First-principles data

When the near-interfacial N_Si defect with H incorporated in SiO<sub>2</sub>-on-Si(001) (2.8 Å into the Si from interface 1) is calculated with r²SCAN (remark: one site in one model; shallow levels aren't counted), the stable charge state throughout the Si band gap is 0.00 e.